[rev-vdW-DF2] reaction AlH(N(CH3)2)* → AlH* + N(CH3)2* on Al-terminated θ-CuAl2(001) (remark: this method puts whole depositions too far uphill): reaction energy E_rxn, non-interacting separate adsorbates = 0.39 eV
[r2SCAN+rVV10//rev-vdW-DF2] transformation of surface-bound Mo(NH)Cl4 into surface-bound Mo(HCl)NCl3 on the Mo/N-terminated (001) facet of β-phase Mo2N (remark: this method puts whole depositions too far uphill): reaction energy E_rxn, non-interacting separate adsorbates = 1.67 eV
[RPBE//rev-vdW-DF2] COH* → OH* + C* on Cu(111) (remark: not checked against measurements): reaction energy E_rxn, non-interacting separate adsorbates = 1.29 eV
[rev-vdW-DF2] the reaction CNHC* → CNC* + H* on Ni(111) (remark: not checked against measurements): reaction energy E_rxn, non-interacting separate adsorbates = -0.17 eV